crystal & symmetry & system & method & remark & result \\
\hline
SiCH3 on Si-terminated HfSi(210) (b < c < a setting) & - & - & rev-vdW-DF2 & - & shortest bond from adsorbate Si to surface Si 2.35 Å; minimum adsorbate–surface Si–Hf distance 2.73 Å; C–H bond length in the adsorbate 1.10 Å; C–Si bond length in the adsorbate 1.91 Å \\
AlN (aluminum nitride) & - & Y$_\text{Al}$-V$_\text{N}$ associate, charge -2, spin 1/2, about Cs symmetry, nucleus: Y with 4 N at 2.22 to 2.90 Å, part of the defect and with the most spin & HSE06 & - & spin density integrated over the atom's Voronoi cell 0.260 electrons; s-orbital spin population in the atom's PAW sphere 0.005 electrons; net p-electron spin within the atom's projector augmented-wave sphere 0.095 electrons; d contribution to the site's PAW-sphere spin magnetisation 0.181 electrons; atomic f spin population ρ$_{f}$ (PAW sphere) 0.005 electrons \\
wurtzite CdS & P63mc & Er on Cd's site & HSE06 + a hydrogenic model with r2SCAN's band mass & this method missed its lab check; 4f levels left out & transition level ε(0/+) measured from the VBM 2.20 eV; transition level ε(0/+) measured down from the CBM 0.03 eV \\
Cl$_{2}$ on anatase TiO$_{2}$(101) fluorinated to 5.2 nm⁻² terminal F plus 5.2 nm⁻² bridging F & - & coverage 0.86 per nm², intact & RPBE-D3//r2SCAN+rVV10 & not checked against measurements & adsorption energy (negative if bound) -0.20 eV \\